Computed values

bond-breaking step CH3OH* → CH3O* + hydrogen adatom on ruthenium (10-15) with a preadsorbed CO density of 8.9 nm⁻², 1.35 nm² cell by RPBE//rev-vdW-DF2 (remark: the layer rearranges into a higher form than its reference, and a lower one may exist; the search may have missed a lower arrangement of the layer; the reactant is unbound in this method, so this means little) => forward activation barrier from the adsorbed reactant 0.61 eV
the reaction HfH(NH2)CpCl* → HfHCpCl* + NH2* on Hf/N-terminated HfN(100) by RPBE//rev-vdW-DF2 => forward activation barrier from the adsorbed reactant 0.90 eV
Cp adsorbed on Si/Ti-terminated Ti5Si3(0001) by r²SCAN+rVV10//rev-vdW-DF2 (remark: the same calculation in rev-vdW-DF2 missed its lab check; run without spin, with rev-vdW-DF2's change with spin added; the program warned about an electronic state) => formation energy referenced to gas-phase CH4 and H2 4.42 eV
BN (F-43m), Mg on B's site next to a vacancy of N, charge -1, spin 1/2, about Cs symmetry, nucleus: N with 4 B at 1.54 to 1.58 Å, 1.54 Å from the atom with the most spin, mean of 2 alike by r²SCAN on HSE06 geometries => ¹⁴N quadrupole coupling constant e²qQ/h 0.19 MHz, local spin population from Voronoi analysis 0.027 electrons
reaction Rh(C2H4)2(acac)* + O* → Rh(C2H4)2* + CH3C(O)2CHC(CH3)O* on Rh(111) precovered with 7.6 O per nm², 1.57 nm² cell, acac: acetylacetonate by optB88-vdW//rev-vdW-DF2 (remark: the same calculation in rev-vdW-DF2 missed its lab check on clean surfaces' barriers; the layer has a lower arrangement that the search missed; the barrier may be too high, as the path starts above the reactants' lowest state; the layer rearranges into a higher form than its reference, and a lower one may exist; the search may have missed a lower arrangement of the layer; the barrier may be too low, as DFT didn't follow the whole path; DFT didn't follow the whole path) => activation energy relative to the separately adsorbed reactants 2.00 eV
gas-phase ligand exchange MoHCp(CO)3 + SiH2Cl2 → MoCpCl(CO)3 + SiH3Cl by ωB97X-D3(BJ) => internuclear separation of the reacting Mo–H bond in the first reactant 1.70 angstrom, Mayer bond order of the reacting Mo-H bond in the first reactant 0.72, Hirshfeld atomic charge on molybdenum in reactant 1 0.30 e, Si–Cl bond length (reacting bond, second reactant) 2.04 angstrom, Mayer bond order of the reacting Si-Cl bond in the second reactant 1.18, Hirshfeld atomic charge q(Si) in the second reactant 0.35 e
wurtzite AlN (P63mc), O on N's site next to Zn on Al's site, charge +1, spin 1/2, about Cs symmetry, nucleus: Zn with 3 N at 1.92 to 2.13 Å and 1 O at 2.15 Å, part of the defect, 2.13 Å from the atom with the most spin by DD-PBE0 on HSE06 geometries => zinc-67 nuclear quadrupole coupling constant (NQCC) -44.9 MHz, local spin population from Voronoi analysis 0.054 electrons
pristine (111) facet of Ni, ordered monolayer of the thiol C10H5F17S (R-SH → RS* + ½ H2, R = 1H,1H,2H,2H-perfluorodecyl), 2.75 molecules per nm², 1 per cell by BEEF-vdW on rev-vdW-DF2 geometries (remark: this kind of calculation missed its lab check; such changes were mostly too negative) => work function shift ΔΦ on coating 0.11 eV
amorphous In-Zn mixed oxide with a molar In-to-Zn ratio of 2:1, In atom (bonded to 5 O; to 6 O without the defect; 2.15 Å from the defect) at an O vacancy (charge +2; the missing O was bonded to 2 In and 1 Zn; nearest metals Zn at 1.5 Å, In at 2.1 Å, Zn at 2.7 Å, In at 2.9 Å and Zn at 3.1 Å) by r2SCAN (remark: such values missed their lab check, which had only other elements; a learned potential made the glass) => quadrupole coupling constant C_Q of ¹¹⁵In -241 MHz, EFG asymmetry parameter η 0.87
β-silicon nitride, pair made of silicon-site titanium and silicon-site phosphorus, charge 0, spin 1/2, about C1 symmetry, nucleus: Si with 4 N at 1.68 to 1.74 Å, 3.13 Å from the atom with the most spin by DD-PBE0 on HSE06 geometries (remark: the isotropic part lacks core polarization) => isotropic HFCC of ²⁹Si -16.9 MHz, ²⁹Si anisotropic HFCC A_aniso (A∥ = A_iso + 2A_aniso) -1.24 MHz
bare C54-TiSi2(001), C atom (in C3H8N; bonded to 2 H, N and C) of reacted Ti(NEtMe)4 (split into C9H24N3Ti (on Si and Ti) and C3H8N (on Ti)), coverage 0.64 per nm² by RPBE ΔSCF on r²SCAN+rVV10 geometries (remark: not checked against measurements; the thin slab distorts; the surface is metastable, as it has a lower form; other products may be lower) => core-level C 1s binding-energy shift (relative to C bonded to 2 H, N and C in gaseous Ti(NEtMe)4, after adding the adsorbate-free surface's work function) -1.54 eV
P21/c Hf0.5Zr0.5O2 with N substituting on 3.12% of anion sites, charge-balanced by O vacancies at 1.56% site concentration, clamped to the polar phase's (111) plane at 0% biaxial strain, in its own lowest orientation, one quasi-random Hf16Zr16O61N2 cell by PBEsol (remark: not checked against measurements; the monoclinic phase is strongly distorted) => theoretical electronic band gap (counting any defect levels) 3.40 eV